Q: What does optB88-vdW//rev-vdW-DF2 give for the surface reaction CH3CH2I* → CH3CHI* + H* over Ru(0001) at a Me-amd coverage of 3.1 per nm² (1.59 nm² cell, Me-amd: N,N'-dimethylacetamidinate) (remark: the same calculation in rev-vdW-DF2 missed its lab check on clean surfaces' barriers; the barrier may be too high, as the path starts above the reactants' lowest state; the clean surface's cell may differ in width; the clean surface's value is doubtful; further bonds break past the saddle)?
A: The difference in gas-referenced transition-state energy between the covered and clean surfaces (covered − clean) is 2.34 eV.

Task: estimate the rev-vdW-DF2 result for the reaction Ir(MeCp)(cod)* → Ir(cyclo[CCH2CH2CHCHCH2CH2CH])(MeCp)* + H* on Ir(211) precovered with 5.5 H per nm² (1.82 nm² cell, cod: 1,5-cyclooctadiene) (remark: this method missed its lab check on clean surfaces' barriers; the barrier may be far too high, as the path may not begin at the reactant's lowest pose; it binds differently on the clean surface).
Answer: difference in gas-referenced transition-state energy between the covered and clean surfaces (covered − clean) 1.60 eV

Q: What does r²SCAN+rVV10//rev-vdW-DF2 give for the reaction Rh(C2H4)2(acac)* → Rh(C2H4)2* + acac* on Rh(211) precovered with 11.2 B per nm² (1.78 nm² cell, acac: acetylacetonate) (remark: the same calculation in rev-vdW-DF2 missed its lab check on clean surfaces' barriers; the slab's lower magnetic state isn't used; it binds differently on the clean surface)?
A: The difference in gas-referenced transition-state energy between the covered and clean surfaces (covered − clean) is 0.05 eV.

Q: What does optB88-vdW//rev-vdW-DF2 give for MoO2Br2(ads) → MoOBr2(ads) + O(ads) on Mo3Si(110) (Si termination, Cl precoverage 7.4 nm⁻²) (1.35 nm² surface supercell) (remark: the same calculation in rev-vdW-DF2 missed its lab check on clean surfaces' barriers; the saddle has no imaginary mode on a rigid slab; the layer rearranges into a higher form than its reference, and a lower one may exist; it binds differently on the clean surface)?
A: The difference in gas-referenced transition-state energy between the covered and clean surfaces (covered − clean) is 1.99 eV.

Task: estimate the optB88-vdW//rev-vdW-DF2 result for MoF6* dissociation to MoF5* + F* on the (112) face of Si-terminated tetragonal MoSi2 carrying 3.2 N(CH3)2 per nm² (1.24 nm² surface supercell) (remark: the same calculation in rev-vdW-DF2 missed its lab check on clean surfaces' barriers; the saddle is mainly another motion than the bond's breaking; the clean surface's value is doubtful; it binds differently on the clean surface).
Answer: difference in gas-referenced transition-state energy between the covered and clean surfaces (covered − clean) 0.00 eV

Q: What does rev-vdW-DF2 give for the reaction Ti(N(CH3)2)2Cl2* → Ti(N(CH3)2)Cl2* + N(CH3)2* on Al-terminated γ-TiAl(110) precovered with 3.7 CH3CH(CH2)CH3 per nm² (1.37 nm² surface supercell) (remark: this method missed its lab check on clean surfaces' barriers; the surface itself rearranges; the layer rearranges into a higher form than its reference, and a lower one may exist; may include a further rebuilding of the surface; it binds differently on the clean surface)?
A: The difference in gas-referenced transition-state energy between the covered and clean surfaces (covered − clean) is 3.24 eV.

Task: estimate the RPBE//rev-vdW-DF2 result for the dissociation of adsorbed CH3CH2I into adsorbed CH3CHI and H on Mo(110) with 2.3 preadsorbed Cp ligands per nm² (1.75 nm² surface supercell) (remark: the clean surface's value is doubtful; only an estimate, as no saddle converged; a reactant or product has no intact minimum; the clean surface's cell may differ in width; further bonds break past the saddle).
Answer: difference in gas-referenced transition-state energy between the covered and clean surfaces (covered − clean) 0.55 eV